Calculations on Be9Mg2Ga (P-62m) with PET-OMAD-S (machine-learned potential) yield a formation enthalpy of 0.33 eV/atom.